| Formula | Symmetry | System | Functional | Remark | Spin magnetic moment of Tm [μ_B] | experiment |
|---|---|---|---|---|---|---|
| rocksalt TmTe | Fm3̄m | explicit 4f valence electrons | B3LYP | - | 1.01 | - |
| hcp Tm | P6₃/mmc | - | r2SCANh | 4f moments left out | 0.39 | ordered moment = 7 μB (hexagonal, for Tm, neutron diffraction) |